HfTaB4 [P6/mmm], (11-20) surface plane, 6.2 Å film
functional: r²SCAN
electronic DOS in a window of about ±0.2 eV centered on the Fermi energy: 0.267 states/eV per atom